Crystal	Space group	System	Method	Atomic volume [Å^3/atom]
Cu$_{2}$InAlS$_{4}$	No. 82	under biaxial strain of -1% in the (001) plane	DFT (PBE)	20.1